| Formula | Symmetry | Case | Method | Remark | Result |
|---|---|---|---|---|---|
| hexagonal La2O3 | P-3m1 | C on La's site, charge +1, at a 4-fold site of O, 4-fold site of O and a 4-fold site of O, C1 symmetry, local vibrational mode: the highest of 6 | r²SCAN | its lab check passed, but had no case like this; the structure may be metastable in r2SCAN | harmonic isotope shift ν(¹³C) − ν(¹²C) for substitution of the defect C atom -39.4 cm^-1 |
| zinc blende GaAs | F-43m | hydrogen in an interstitial position adjacent to substitutional oxygen on the arsenic site, charge +2, Cs symmetry, local vibrational mode: the 2nd highest of 5, a bend or wag of H across its bond to O | r²SCAN | - | H→D isotope shift of the defect's harmonic vibrational frequency -272.2 cm^-1; H/D wavenumber ratio in the harmonic approximation on deuteration of the defect 1.379; Δω_harm (¹⁶O → ¹⁸O at the defect O) -2.3 cm^-1 |
| 4H-SiC | P63mc | substitutional vanadium on the silicon site adjacent to substitutional magnesium on the silicon site, 4H polytype, charge -2, C1 symmetry, local vibrational mode: the 4th highest of 4, mostly of atoms other than the defect's Mg, in a phonon gap | r²SCAN | its lab check passed, but had no case like this | change in harmonic vibrational wavenumber when magnesium-26 replaces magnesium-24 in the defect center -1.3 cm^-1; ¹²C→¹³C isotope shift of the harmonic frequency for one C atom 2.10 Å from the defect's Mg -15.1 cm^-1 |
| C-type Y2O3 | - | substitutional silicon on the yttrium site adjacent to substitutional calcium on the yttrium site, charge +1, C1 symmetry, local vibrational mode: the 2nd highest of 4, mainly a stretch of O-Si | r²SCAN | its lab check passed, but had no case like this | ²⁸Si→³⁰Si isotope shift of the harmonic frequency for the defect's Si atom -9.6 cm^-1; ¹⁶O → ¹⁸O isotope shift of the harmonic frequency for an O atom 1.68 Å from the defect Si atom -17.4 cm^-1 |
| monoclinic Ga2O3 | - | substitutional silicon on the gallium site adjacent to substitutional nitrogen on the oxygen site, charge 0, at a 4-fold site of O and a 4-fold site of Ga, Cs symmetry, local vibrational mode: the 3rd highest of 4 | r²SCAN | its lab check passed, but had no case like this; may lie within the host's longitudinal optical band | ²⁸Si→³⁰Si isotope shift of the harmonic frequency for the defect's Si atom -5.2 cm^-1; harmonic ¹⁴N → ¹⁵N isotope shift for the defect N atom -1.7 cm^-1 |
| CuAu-I ordered InGaAs2 | P-4m2 | hydrogen in an interstitial position adjacent to substitutional carbon on the arsenic site, In and Ga in alternate (001) planes (the real alloy is mostly random), charge 0, Cs symmetry, local vibrational mode: the 2nd highest of 6, a bend or wag of H across its bond to C | r²SCAN | the structure may be metastable in r2SCAN | harmonic isotope shift ν(¹³C) − ν(¹²C) for substitution of the defect C atom -3.9 cm^-1 |
| wurtzite ZnO | P63mc | substitutional silicon on the zinc site adjacent to substitutional sodium on the zinc site, charge +1, C1 symmetry, local vibrational mode: the 4th highest of 4, mostly of atoms other than the defect's Si | r²SCAN | its lab check passed, but had no case like this | ²⁸Si→³⁰Si isotope shift of the harmonic frequency for the defect's Si atom -0.9 cm^-1 |
| hafnium oxide (HfO2) | Pca21 | hydrogen in an interstitial position adjacent to an oxygen monovacancy, charge -3, at a 3-fold site of O, C1 symmetry, local vibrational mode: the highest of 3 | r²SCAN | the structure may be metastable in r2SCAN | H→D isotope shift of the defect's harmonic vibrational frequency -540.5 cm^-1; H/D wavenumber ratio in the harmonic approximation on deuteration of the defect 1.408 |